According to HSE06 on r²SCAN geometries, an O atom (bonded to 4 Zn; 3.15 Å from the defect) at interstitial H (charge -1; as a hydroxyl; nearest metals Zn at 2.4 Å, Zn at 2.4 Å, Zn at 2.4 Å, Zn at 2.7 Å and Ga at 2.9 Å) in amorphous gallium-zinc oxide (1:2 Ga:Zn) (remark: such values missed their lab check; a learned potential made the glass; it may ionize in a larger cell; metals trap two of the electrons, and in HSE06 such forms are almost never as stable as charge +1; includes a lasting rearrangement of the glass) has a ¹⁷O NMR quadrupolar coupling parameter C_Q of -3.11 MHz.
According to r²SCAN with semicore states, an O atom (bonded to 1 In and 2 Ga at 1.82 to 2.07 Å) in amorphous indium-gallium oxide (1:2 In:Ga) (defect-free, melt-quenched sample 6) (remark: such values missed their lab check; a learned potential made the glass) has a ¹⁷O NMR quadrupolar coupling parameter C_Q of 5.08 MHz.
According to HSE06 on r²SCAN geometries, an O atom (bonded to 2 In and 1 Ga; 3.60 Å from the defect) at interstitial H (charge -1; as a hydroxyl; nearest metals Ga at 2.3 Å, Zn at 2.6 Å, Ga at 2.6 Å, In at 2.8 Å and In at 2.8 Å) in amorphous In-Ga-Zn-O (In:Ga:Zn = 2:1:3) (remark: such values missed their lab check; a learned potential made the glass; metals trap two of the electrons, and in HSE06 such forms are almost never as stable as charge +1; includes a lasting rearrangement of the glass) has a ¹⁷O NMR quadrupolar coupling parameter C_Q of 4.48 MHz.
According to LAK on r²SCAN geometries, an O atom (bonded to 2 Ga and 1 Zn at 1.87 to 2.02 Å) (the lower in coupling of 2 such) in amorphous gallium-zinc oxide (2:1 Ga:Zn) (defect-free, melt-quenched sample 8) (remark: such values missed their lab check; a learned potential made the glass; the sign means little, as η is near 1) has a ¹⁷O NMR quadrupolar coupling parameter C_Q of 3.22 MHz.
According to r2SCAN, an O atom (bonded to 2 Ga and 1 Zn; 2.51 Å from the defect) at an O vacancy holding one H (charge -1; as H on metal; the missing O was bonded to 1 Ga and 3 Zn; nearest metals Ga at 1.6 Å, Zn at 1.8 Å, Zn at 2.1 Å, Zn at 2.7 Å and Ga at 3.2 Å) in amorphous Ga-Zn oxide (Ga:Zn = 1:5) (remark: such values missed their lab check; a learned potential made the glass; metals trap two of the electrons, and in HSE06 such forms are almost never as stable as charge +1) has a ¹⁷O NMR quadrupolar coupling parameter C_Q of 5.01 MHz and a η (EFG) of 0.86.
According to HSE06 on r²SCAN geometries, an O atom (bonded to 2 Ga and 1 Zn; 3.88 Å from the defect) at interstitial H (charge -1; as a hydroxyl; nearest metals Zn at 2.4 Å, Zn at 2.5 Å, Zn at 2.5 Å, Ga at 2.5 Å and Zn at 2.9 Å) in amorphous In-Ga-Zn oxide (In:Ga:Zn = 1:1:2) (remark: such values missed their lab check; a learned potential made the glass; it may ionize in a larger cell; metals trap two of the electrons, and in HSE06 such forms are almost never as stable as charge +1) has a ¹⁷O NMR quadrupolar coupling parameter C_Q of 5.58 MHz.
According to HSE06 on r²SCAN geometries, an O atom (bonded to 3 Ga; 2.71 Å from the defect) at interstitial H (charge -1; as H on metal; nearest metals Ga at 1.6 Å, Ga at 2.7 Å, Ga at 3.2 Å, Ga at 3.2 Å and Zn at 3.4 Å) in amorphous gallium-zinc oxide (5:1 Ga:Zn) (remark: such values missed their lab check; a learned potential made the glass; usually not the lowest form at this charge; includes a lasting rearrangement of the glass) has a ¹⁷O NMR quadrupolar coupling parameter C_Q of 5.53 MHz.
At the LAK on r²SCAN geometries level, an O atom (bonded to 3 Ga at 1.87 to 1.97 Å) in amorphous Ga2O3 (defect-free, melt-quenched sample 8) (remark: such values missed their lab check; a learned potential made the glass) shows a ¹⁷O NMR quadrupolar coupling parameter C_Q of 5.38 MHz.
At the LAK on r²SCAN geometries level, an O atom (bonded to 2 In and 1 Zn; to 2 In and 2 Zn without the defect; 3.21 Å from the defect) at an O vacancy holding two H (charge +2; as one H on metal and a hydroxyl; the missing O was bonded to 2 In and 1 Zn; nearest metals Zn at 1.8 Å, In at 2.2 Å, In at 2.5 Å, In at 3.4 Å and In at 3.4 Å) in amorphous In-Zn oxide (In:Zn = 5:1) (remark: such values missed their lab check; a learned potential made the glass) shows a ¹⁷O NMR quadrupolar coupling parameter C_Q of -2.80 MHz.
According to HSE06 on r²SCAN geometries, an O atom (bonded to 3 In and 1 Ga; 1.71 Å from the defect) at an O vacancy (charge +2; the missing O was bonded to 2 In and 1 Ga; nearest metals In at 2.0 Å, In at 2.1 Å, Ga at 2.4 Å, In at 2.9 Å and Ga at 3.4 Å) in amorphous indium-gallium oxide (2:1 In:Ga) (remark: such values missed their lab check; a learned potential made the glass; includes a lasting rearrangement of the glass; the sign means little, as η is near 1) has a ¹⁷O NMR quadrupolar coupling parameter C_Q of 1.59 MHz.
At the HSE06 on r²SCAN geometries level, an O atom (bonded to 1 In, 1 Ga and 2 Zn; 3.93 Å from the defect) at interstitial H (charge -1; as H on metal; nearest metals In at 1.9 Å, In at 2.0 Å, Ga at 3.0 Å, Ga at 3.2 Å and In at 3.4 Å) in amorphous In-Ga-Zn-O (In:Ga:Zn = 2:3:1) (remark: such values missed their lab check; a learned potential made the glass; the structure isn't a minimum in HSE06; usually not the lowest form at this charge) shows a ¹⁷O NMR quadrupolar coupling parameter C_Q of -3.30 MHz.
According to LAK on r²SCAN geometries, an O atom (neighbours Ga at 1.84 Å (which has 4 O), Ga at 1.89 Å (5 O), Ga at 2.22 Å (5 O); 3.43 Å from the defect) at an O vacancy (charge 0; the missing O was bonded to 3 Ga; nearest metals Ga at 1.5 Å, Ga at 1.6 Å, Ga at 2.6 Å, Ga at 3.5 Å and Zn at 3.5 Å) in amorphous In-Ga-Zn-O (In:Ga:Zn = 1:4:1) (remark: such values missed their lab check; a learned potential made the glass) has a ¹⁷O NMR quadrupolar coupling parameter C_Q of 4.85 MHz and a η (EFG) of 0.62.
According to LAK on r²SCAN geometries, an O atom (bonded to 4 Zn; 2.27 Å from the defect) at interstitial H (charge +1; as a hydroxyl; nearest metals Zn at 2.4 Å, Zn at 2.4 Å, Zn at 2.6 Å, Zn at 2.6 Å and In at 2.7 Å) in amorphous indium-zinc oxide (1:5 In:Zn) (remark: such values missed their lab check; a learned potential made the glass) has a ¹⁷O NMR quadrupolar coupling parameter C_Q of 2.20 MHz.
According to HSE06 on r²SCAN geometries, an O atom (bonded to 2 In and 1 Zn; to 2 In and 2 Zn without the defect; 2.98 Å from the defect) at an O vacancy holding one H (charge +1; as H on metal; the missing O was bonded to 1 In and 2 Zn; nearest metals Zn at 1.9 Å, Zn at 2.0 Å, In at 2.3 Å, Zn at 2.8 Å and Zn at 3.1 Å) in amorphous In-Ga-Zn-O (In:Ga:Zn = 5:1:6) (remark: such values missed their lab check; a learned potential made the glass; includes a lasting rearrangement of the glass; the sign means little, as η is near 1) has a ¹⁷O NMR quadrupolar coupling parameter C_Q of 4.68 MHz.
At the r²SCAN with semicore states level, an O atom (bonded to 2 Ga and 2 Zn at 1.84 to 2.14 Å) in amorphous InGaZnO4 quenched at 3 K/ps (defect-free, melt-quenched sample 6) (remark: such values missed their lab check; a learned potential made the glass; the sign means little, as η is near 1) shows a ¹⁷O NMR quadrupolar coupling parameter C_Q of -1.90 MHz.
According to r2SCAN, an O atom (bonded to 2 Ga and 1 Zn; 2.88 Å from the defect) at interstitial H (charge -1; as H on metal; nearest metals In at 1.9 Å, In at 2.1 Å, Ga at 2.3 Å, Ga at 2.6 Å and In at 2.8 Å) in amorphous In-Ga-Zn-O (In:Ga:Zn = 10:1:1) (remark: such values missed their lab check; a learned potential made the glass; usually not the lowest form at this charge) has a ¹⁷O NMR quadrupolar coupling parameter C_Q of 3.76 MHz and a η (EFG) of 0.76.
According to r²SCAN with semicore states, an O atom (bonded to 1 In, 1 Ga and 2 Zn at 1.88 to 2.27 Å) in amorphous In-Ga-Zn-O (In:Ga:Zn = 1:3:2) (defect-free, melt-quenched sample 6) (remark: such values missed their lab check; a learned potential made the glass) has a ¹⁷O NMR quadrupolar coupling parameter C_Q of 3.11 MHz.
According to r²SCAN with semicore states, an O atom (bonded to 3 In and 1 Zn at 1.97 to 2.39 Å) in amorphous In-Ga-Zn oxide (In:Ga:Zn = 3:2:1) (defect-free, quenched sample 8) (remark: such values missed their lab check; a learned potential made the glass; the sign means little, as η is near 1) has a ¹⁷O NMR quadrupolar coupling parameter C_Q of -2.00 MHz.
At the LAK on r²SCAN geometries level, an O atom (bonded to 4 Ga; 3.86 Å from the defect) at interstitial H (charge -1; as H on metal; nearest metals Ga at 1.5 Å, Ga at 2.7 Å, Ga at 2.8 Å, Ga at 2.9 Å and Ga at 3.1 Å) in amorphous indium-gallium oxide (1:5 In:Ga) (remark: such values missed their lab check; a learned potential made the glass; usually not the lowest form at this charge) shows a ¹⁷O NMR quadrupolar coupling parameter C_Q of 2.45 MHz.
According to r2SCAN, an O atom (bonded to 1 In, 1 Ga and 1 Zn; 3.10 Å from the defect) at an O vacancy (charge +2; the missing O was bonded to 1 In, 1 Ga and 1 Zn; nearest metals In at 2.1 Å, Zn at 2.3 Å, Ga at 2.6 Å, Ga at 3.7 Å and Ga at 3.9 Å) in amorphous In-Ga-Zn-O (In:Ga:Zn = 1:2:1) (remark: such values missed their lab check; a learned potential made the glass) has a ¹⁷O NMR quadrupolar coupling parameter C_Q of 5.06 MHz and a η (EFG) of 0.76.
According to LAK on r²SCAN geometries, an O atom (bonded to 2 In and 1 Zn at 1.93 to 2.19 Å) in amorphous In-Ga-Zn-O (In:Ga:Zn = 2:1:2) (defect-free, melt-quenched sample 5) (remark: such values missed their lab check; a learned potential made the glass) has a ¹⁷O NMR quadrupolar coupling parameter C_Q of 4.99 MHz.
According to LAK on r²SCAN geometries, an O atom (bonded to 2 Ga and 1 Zn; 2.73 Å from the defect) at an O vacancy holding one H (charge -1; as H on metal; the missing O was bonded to 2 Ga and 1 Zn; nearest metals Ga at 1.2 Å, Ga at 1.8 Å, Zn at 2.1 Å, Ga at 3.4 Å and Ga at 3.7 Å) in amorphous gallium-zinc oxide (1:1 Ga:Zn) (remark: such values missed their lab check; a learned potential made the glass; metals trap two of the electrons) has a ¹⁷O NMR quadrupolar coupling parameter C_Q of 4.88 MHz.
At the LAK on r²SCAN geometries level, an O atom (bonded to 3 In and 1 Zn; 3.29 Å from the defect) at an O vacancy (charge 0; the missing O was bonded to 2 In and 1 Ga; nearest metals In at 1.6 Å, Ga at 1.7 Å, In at 2.2 Å, In at 3.1 Å and Zn at 3.5 Å) in amorphous In-Ga-Zn oxide (In:Ga:Zn = 3:1:1) (remark: such values missed their lab check; a learned potential made the glass) shows a ¹⁷O NMR quadrupolar coupling parameter C_Q of -1.57 MHz.
According to r2SCAN, an O atom (bonded to 4 In; 3.81 Å from the defect) (the lower in coupling of 2 such) at an O vacancy holding one H (charge -1; as H on metal; the missing O was bonded to 1 In and 2 Ga; nearest metals Ga at 1.6 Å, In at 1.7 Å, Ga at 2.1 Å, In at 3.5 Å and In at 3.6 Å) in amorphous In-Ga-Zn-O (In:Ga:Zn = 4:1:1) (remark: such values missed their lab check; a learned potential made the glass; it may ionize in a larger cell; metals trap two of the electrons, and in HSE06 such forms are almost never as stable as charge +1) has a ¹⁷O NMR quadrupolar coupling parameter C_Q of -1.89 MHz and a η (EFG) of 0.72.
According to HSE06 on r²SCAN geometries, an O atom (neighbours Ga at 1.90 Å (which has 5 O), Zn at 1.95 Å (4 O), In at 2.13 Å (5 O), Zn at 2.48 Å (4 O); 2.6 Å from the defect) at an O vacancy holding two H (charge 0; as two H on metals; the missing O was bonded to 3 In and 1 Zn; nearest metals Zn at 2.3 Å, In at 2.3 Å, In at 2.4 Å, In at 2.5 Å and In at 3.0 Å) in amorphous In-Ga-Zn-O (In:Ga:Zn = 1:3:6) (remark: such values missed their lab check; a learned potential made the glass) has a ¹⁷O NMR quadrupolar coupling parameter C_Q of 3.16 MHz and a η (EFG) of 0.30.
At the r²SCAN with semicore states level, an O atom (bonded to 1 In and 3 Zn at 1.93 to 2.18 Å) in amorphous indium-zinc oxide (1:3 In:Zn) (defect-free, melt-quenched sample 7) (remark: such values missed their lab check; a learned potential made the glass) shows a ¹⁷O NMR quadrupolar coupling parameter C_Q of -1.43 MHz.
At the r2SCAN level, an O atom (bonded to 2 In and 1 Ga; 2.18 Å from the defect) at an O vacancy holding one H (charge -1; as H on metal; the missing O was bonded to 1 In and 3 Ga; nearest metals In at 1.5 Å, Ga at 1.7 Å, Ga at 2.1 Å, Ga at 2.7 Å and Ga at 3.0 Å) in amorphous indium-gallium oxide (1:1 In:Ga) (remark: such values missed their lab check; a learned potential made the glass; metals trap two of the electrons, and in HSE06 such forms are almost never as stable as charge +1; includes a lasting rearrangement of the glass; the sign means little, as η is near 1) shows a ¹⁷O NMR quadrupolar coupling parameter C_Q of -5.66 MHz and a η (EFG) of 0.91.
According to LAK on r²SCAN geometries, an O atom (bonded to 2 In and 2 Zn; to 2 In and 3 Zn without the defect; 3.76 Å from the defect) at interstitial H (charge -1; as H on metal; nearest metals In at 1.8 Å, In at 2.0 Å, Zn at 2.9 Å, Zn at 3.1 Å and In at 3.4 Å) in amorphous indium-zinc oxide (2:1 In:Zn) (remark: such values missed their lab check; a learned potential made the glass; usually not the lowest form at this charge) has a ¹⁷O NMR quadrupolar coupling parameter C_Q of 1.47 MHz.